## amorphous HfO2 with 6.7 OH per 100 Å² of surface, reaction [C8H17S]* + Hf(NMe2)4 → NMe2* + [C8H17S]Hf(NMe2)3 (Hf(NMe2)4 = tetrakis(dimethylamido)hafnium) at a full inhibitor layer of 1-octanethiol (bound by OctSH + OH* → C8H17S* + H2O; 4.2 per nm²), less one molecule per cell,, surface cell area 1.19 nm²
ωB97M-V//r²SCAN+rVV10 results
remark: not checked against measurements; one patch of a glass that a learned potential made
E(adsorbed products) − E(separated reactants): -0.56 eV